crystal & symmetry & theory & result \\
\hline
monoclinic In$_{2}$SnGeS$_{4}$ & #10 & hybrid DFT (HSE06) & near-Fermi-level density of states (DOS, window half-width ≈ 0.2 eV) 0.336 states/eV per atom; VRH shear modulus G 24.04 GPa; E$_{VRH}$ 63.89 GPa; Poisson's ratio (Hill) 0.329; v$_{L}$ (polycrystal) 4.285 km/s; S-wave velocity of the polycrystalline material 2.164 km/s \\
monoclinic In$_{2}$AuBi$_{3}$ & #8 & DFT-PBEsol & near-Fermi-level density of states (DOS, window half-width ≈ 0.2 eV) 0.490 states/eV per atom \\
rhombohedral Zr$_{3}$N$_{2}$ & #167 & DFT (r2SCAN) & near-Fermi-level density of states (DOS, window half-width ≈ 0.2 eV) 0.418 states/eV per atom \\
tetragonal NbIn$_{2}$ & #123 & hybrid DFT (HSE06) & near-Fermi-level density of states (DOS, window half-width ≈ 0.2 eV) 0.279 states/eV per atom; average band velocity magnitude at E$_{F}$ 7.516 10⁵ m/s; VRH shear modulus G 32.04 GPa; E$_{VRH}$ 87.12 GPa; elastic stiffness coefficient c$_{11}$ 211.8 GPa; elastic stiffness coefficient c$_{12}$ 33.91 GPa \\